Calculated properties

Formula	Symmetry	Theory	Result
RuScSi2Y	I-4m2, #119	r2SCAN meta-GGA	per-atom electron population of the occupied Si(3p) states 3.0; barycentre of the filled part of the Si 3p band referenced to the Fermi energy -3.09 eV
Au2InMgSr	I-4m2, #119	r2SCAN meta-GGA	per-atom electron population of the occupied Au(5d) states 9.7; barycentre of the filled part of the Au 5d band referenced to the Fermi energy -4.88 eV; per-atom electron population of the occupied In(5s) states 1.6; barycentre of the filled part of the In 5s band referenced to the Fermi energy -5.61 eV; per-atom electron population of the occupied In(5p) states 2.8; barycentre of the filled part of the In 5p band referenced to the Fermi energy -2.87 eV
Bi6PdPt	R-3, #148	r2SCAN+rVV10	per-atom electron population of the occupied Pd(4d) states 9.3; barycentre of the filled part of the Pd 4d band referenced to the Fermi energy -3.27 eV; per-atom electron population of the occupied Pt(5d) states 9.0; barycentre of the filled part of the Pt 5d band referenced to the Fermi energy -3.51 eV; per-atom electron population of the occupied Bi(6s) states 1.9; barycentre of the filled part of the Bi 6s band referenced to the Fermi energy -10.87 eV
CoRuSnZr	F-43m, #216	r2SCAN meta-GGA	per-atom electron population of the occupied Sn(5s) states 1.3; barycentre of the filled part of the Sn 5s band referenced to the Fermi energy -8.72 eV; per-atom electron population of the occupied Sn(5p) states 2.9; barycentre of the filled part of the Sn 5p band referenced to the Fermi energy -3.89 eV
La2MgAg3	P-3m1	r2SCAN meta-GGA	per-atom electron population of the occupied La(5d) states 2.5; barycentre of the filled part of the La 5d band referenced to the Fermi energy -1.79 eV; per-atom electron population of the occupied La(4f) states 0.1; barycentre of the filled part of the La 4f band referenced to the Fermi energy -1.92 eV; per-atom electron population of the occupied Ag(4d) states 9.7; barycentre of the filled part of the Ag 4d band referenced to the Fermi energy -5.06 eV
Co3GeNb2	P63/mmc, #194	r2SCAN meta-GGA	per-atom electron population of the occupied Nb(4d) states 4.4; barycentre of the filled part of the Nb 4d band referenced to the Fermi energy -2.30 eV; per-atom electron population of the occupied Co(3d) states 7.7; barycentre of the filled part of the Co 3d band referenced to the Fermi energy -2.97 eV; per-atom electron population of the occupied Ge(4s) states 1.3; barycentre of the filled part of the Ge 4s band referenced to the Fermi energy -10.02 eV
Cl6Ge2LiNa	R3, #146	r2SCAN+rVV10	per-atom electron population of the occupied Ge(4s) states 1.9; germanium 4s band centre (filled states only, valence band top at zero) -5.33 eV; per-atom electron population of the occupied Ge(4p) states 1.6; per-atom electron population of the occupied Cl(3p) states 5.5; chlorine 3p band centre (filled states only, valence band top at zero) -2.33 eV
AlCa4Sn3	Pmm2, #25	r2SCAN meta-GGA	per-atom electron population of the occupied Al(3p) states 2.9; barycentre of the filled part of the Al 3p band referenced to the Fermi energy -1.70 eV; per-atom electron population of the occupied Sn(5s) states 1.6; barycentre of the filled part of the Sn 5s band referenced to the Fermi energy -7.48 eV; per-atom electron population of the occupied Sn(5p) states 3.6; barycentre of the filled part of the Sn 5p band referenced to the Fermi energy -2.23 eV
C3Ca2K2O9	R3, #146	r2SCAN meta-GGA	per-atom electron population of the occupied K(3p) states 6.0; potassium 3p band centre (filled states only, valence band top at zero) -12.05 eV; per-atom electron population of the occupied C(2p) states 1.4; carbon 2p band centre (filled states only, valence band top at zero) -5.79 eV; per-atom electron population of the occupied O(2p) states 4.9; oxygen 2p band centre (filled states only, valence band top at zero) -2.93 eV
GeMg2N4Sn	Pmn21, #31	r2SCAN meta-GGA	per-atom electron population of the occupied Sn(5s) states 1.0; tin 5s band centre (filled states only, valence band top at zero) -7.98 eV; per-atom electron population of the occupied Sn(5p) states 1.2; tin 5p band centre (filled states only, valence band top at zero) -3.20 eV; per-atom electron population of the occupied Ge(4s) states 1.0; germanium 4s band centre (filled states only, valence band top at zero) -10.14 eV
EuPS4Tl	Pnma, #62	r2SCAN+rVV10	per-atom electron population of the occupied P(3p) states 2.8; per-atom electron population of the occupied S(3p) states 4.5; sulfur 3p band centre (filled states only, valence band top at zero) -4.22 eV
Am2BaS8Si2	Cc, #9	r2SCAN meta-GGA	per-atom electron population of the occupied S(3p) states 4.7; sulfur 3p band centre (filled states only, valence band top at zero) -2.26 eV
Ir3Se4Te2	C2/m, #12	r2SCAN meta-GGA	per-atom electron population of the occupied Ir(5d) states 7.8; barycentre of the filled part of the Ir 5d band referenced to the Fermi energy -3.22 eV; per-atom electron population of the occupied Te(5s) states 1.8; barycentre of the filled part of the Te 5s band referenced to the Fermi energy -12.68 eV; per-atom electron population of the occupied Te(5p) states 3.9; barycentre of the filled part of the Te 5p band referenced to the Fermi energy -4.68 eV
C18H17ClFNOS	P21, #4	r2SCAN+rVV10	per-atom electron population of the occupied C(2p) states 2.8; carbon 2p band centre (filled states only, valence band top at zero) -5.45 eV; per-atom electron population of the occupied H(1s) states 0.7; hydrogen 1s band centre (filled states only, valence band top at zero) -6.12 eV; per-atom electron population of the occupied O(2p) states 4.6; oxygen 2p band centre (filled states only, valence band top at zero) -4.46 eV
Ag2AlLa8	C2/m, #12	r2SCAN meta-GGA	per-atom electron population of the occupied La(5d) states 2.3; barycentre of the filled part of the La 5d band referenced to the Fermi energy -1.12 eV; per-atom electron population of the occupied La(4f) states 0.1; barycentre of the filled part of the La 4f band referenced to the Fermi energy -0.80 eV; per-atom electron population of the occupied Ag(4d) states 9.7; barycentre of the filled part of the Ag 4d band referenced to the Fermi energy -5.14 eV
Zr4CoCuAs2	Pm	r2SCAN meta-GGA	per-atom electron population of the occupied As(4s) states 1.5; barycentre of the filled part of the As 4s band referenced to the Fermi energy -12.06 eV; per-atom electron population of the occupied As(4p) states 3.8; barycentre of the filled part of the As 4p band referenced to the Fermi energy -4.15 eV
Cs2KTlSb2	Ibam	r2SCAN+rVV10	per-atom electron population of the occupied Cs(5p) states 6.0; cesium 5p band centre (filled states only, valence band top at zero) -9.61 eV; per-atom electron population of the occupied K(3p) states 6.0; potassium 3p band centre (filled states only, valence band top at zero) -14.68 eV; per-atom electron population of the occupied Tl(6s) states 1.4; thallium 6s band centre (filled states only, valence band top at zero) -6.08 eV
AlGa3Y2Zn4	P-4m2, #115	r2SCAN meta-GGA	per-atom electron population of the occupied Ga(4p) states 3.0; barycentre of the filled part of the Ga 4p band referenced to the Fermi energy -3.02 eV; per-atom electron population of the occupied Al(3p) states 2.6; barycentre of the filled part of the Al 3p band referenced to the Fermi energy -3.63 eV
C17H14O2	Cc, #9	r2SCAN+rVV10	per-atom electron population of the occupied C(2p) states 2.8; carbon 2p band centre (filled states only, valence band top at zero) -4.93 eV; per-atom electron population of the occupied H(1s) states 0.7; hydrogen 1s band centre (filled states only, valence band top at zero) -6.06 eV; per-atom electron population of the occupied O(2p) states 4.7; oxygen 2p band centre (filled states only, valence band top at zero) -4.15 eV
Ba12Zn5In	Immm	r2SCAN meta-GGA	per-atom electron population of the occupied In(5p) states 3.5; barycentre of the filled part of the In 5p band referenced to the Fermi energy -0.74 eV
orthorhombic AsCa3N	-	r2SCAN meta-GGA	per-atom electron population of the occupied As(4s) states 1.8; arsenic 4s band centre (filled states only, valence band top at zero) -9.77 eV; per-atom electron population of the occupied As(4p) states 4.9; arsenic 4p band centre (filled states only, valence band top at zero) -1.72 eV; per-atom electron population of the occupied N(2p) states 4.9; nitrogen 2p band centre (filled states only, valence band top at zero) -1.39 eV
AgGeY2	P21/m, #11	r2SCAN meta-GGA	per-atom electron population of the occupied Ge(4p) states 3.4; barycentre of the filled part of the Ge 4p band referenced to the Fermi energy -2.28 eV
I6NaSr2Tl	R3, #146	r2SCAN+rVV10	per-atom electron population of the occupied Tl(6s) states 2.0; thallium 6s band centre (filled states only, valence band top at zero) -3.64 eV; per-atom electron population of the occupied Tl(6p) states 1.0; per-atom electron population of the occupied I(5p) states 5.7; iodine 5p band centre (filled states only, valence band top at zero) -1.32 eV
N7P3Sr3	P2/c, #13	r2SCAN meta-GGA	per-atom electron population of the occupied P(3p) states 1.4; phosphorus 3p band centre (filled states only, valence band top at zero) -6.64 eV; per-atom electron population of the occupied N(2p) states 4.5; nitrogen 2p band centre (filled states only, valence band top at zero) -3.06 eV